compound & symmetry & system & theory & remark & result \\
\hline
ZrS2 & P21/c & - & r2SCAN & - & cell volume per atom 20.7 Å^3/atom \\
GaSi5N8 & P-1 & far pair & PBEsol & doubtful: it includes the strain energy of another functional's geometry & pair interaction energy E_int (negative values indicate attraction) -0.189 eV \\
Rb2H4ZnCdO2I6 & P1 & - & MACE-MPA-0 (machine-learned potential) & - & cell volume per atom 33.2 Å^3/atom \\
In5As2Sb3 (11-20) surface & R3m & film thickness 9.0 Å & PET-OMat-S (machine-learned potential) & - & surface energy per unit area 0.35 J m-2 \\
InGaNAs (11-20) surface & P3m1 & film thickness 5.4 Å & PBEsol & - & avg. NN distance r_NN 2.145 Å; extent of the slab's atomic coordinates along the surface normal 4.710 Å; closest atom–atom distance 1.889 Å \\
AlBN2 & P-4m2 & - & PBEsol0 & - & calculated energy band gap 5.04 eV \\
hexagonal La2O2S & P-3m1 & (11-20) surface, 6.1 Å film & PBE0@PBE & - & conduction band minimum below the vacuum level 1.00 eV \\
Ga5AlSbAs5 & P2 & - & LDA & - & calculated energy band gap 0.26 eV \\